Computed values

Al substituting for Si at the coincidence interface of Si-terminated NiSi2(111) with O-terminated α-quartz SiO2(0001), substituting on the most compressed Si site, one solute atom per 0.88 nm², matched at 7:4 surface cells, rotated by 19.1°, SiO2 strained by 2.4% and 2.4% by r2SCAN meta-GGA (remark: not checked against measurements; an idealized interface, with no sites tried inside the SiO2; the partner has distorted) => segregation energy from substitutional solution in the NiSi₂ bulk (negative when the solute is bound) -0.19 eV